Simulation summary

| formula | space group | functional | average distance from the Mo site to its 2 nearest neighbors [Å] |
|---|---|---|---|
| RbMoO3Cl | P21/m | r2SCAN | 1.683 |